Formula & Symmetry & Case & Theory & Result \\
\hline
CaTaIr2Al intermetallic & I-4m2, no. 119 & - & HSE12s & frequency of the lowest Γ-point optical mode (negative values denote imaginary frequencies) 128.0 cm⁻¹ \\
In4Al2AsBi5 & P3m1, no. 156 & cell parameters taken from In4Al2AsSb5 & PET-MAD-S 1.6 (machine-learned potential) & frequency of the lowest Γ-point optical mode (negative values denote imaginary frequencies) 18.44 cm⁻¹ \\
ScGa2AlN4 & P-42m & - & PET-OMat-S (machine-learned potential) & frequency of the lowest Γ-point optical mode (negative values denote imaginary frequencies) 180.1 cm⁻¹ \\
Ti4CP2N & P-3m1, no. 164 & - & DFT (PBEsol) & frequency of the lowest Γ-point optical mode (negative values denote imaginary frequencies) 163.2 cm⁻¹; phonon contribution to the basal-plane electrical resistivity at 300 K 28.50 μΩ·cm; phonon resistivity ρph parallel to c at T = 300 K 31.07 μΩ·cm; electron-phonon coupling strength λ 0.370; electron MFP at 300 K 5.452 nm \\
Li4Rh4PbSi3 (lithium rhodium lead silicide) & I4mm, no. 107 & - & PET-MAD-S 1.6 (machine-learned potential) & frequency of the lowest Γ-point optical mode (negative values denote imaginary frequencies) 76.56 cm⁻¹ \\
In5P3Sb2 & R3m, no. 160 & - & PET-OMAD-S (machine-learned potential) & frequency of the lowest Γ-point optical mode (negative values denote imaginary frequencies) 27.90 cm⁻¹; orientation-averaged phonon thermal conductivity at 300 K 7.692 W m⁻¹ K⁻¹; κ_lat ⊥ c at 300 K 8.741 W m⁻¹ K⁻¹; c-axis lattice thermal conductivity at 300 K 5.594 W m⁻¹ K⁻¹; κl,avg (300 K, no isotope scattering) 7.715 W m⁻¹ K⁻¹ \\
MgLaPd2Al & I-4m2 & - & DFT (r2SCAN) & frequency of the lowest Γ-point optical mode (negative values denote imaginary frequencies) 83.13 cm⁻¹ \\
Pd3Cu2Ge & Cmmm & - & DFT (PBEsol) & frequency of the lowest Γ-point optical mode (negative values denote imaginary frequencies) 93.22 cm⁻¹ \\
K2CdGeS4 & I-4 & on the lattice of K2CdGeSe4 & DFT (PBEsol) & frequency of the lowest Γ-point optical mode (negative values denote imaginary frequencies) 41.06 cm⁻¹; relative permittivity εr (electronic contribution, averaged over directions) 4.592; orientationally averaged refractive index in the long-wavelength limit 2.143; birefringence (ne − no) -0.110 \\
In4P3Sb & Amm2, no. 38 & -0.75% biaxial strain parallel to (100) & SOGGA & frequency of the lowest Γ-point optical mode (negative values denote imaginary frequencies) 29.53 cm⁻¹ \\
LiAg2SbS4 & I-4, no. 82 & uniaxially strained by +1% along [110] & DFT (PBEsol) & frequency of the lowest Γ-point optical mode (negative values denote imaginary frequencies) 26.76 cm⁻¹ \\
Ti2S2SeTe & P3m1, no. 156 & - & r2SCAN+rVV10 & frequency of the lowest Γ-point optical mode (negative values denote imaginary frequencies) 31.74 cm⁻¹ \\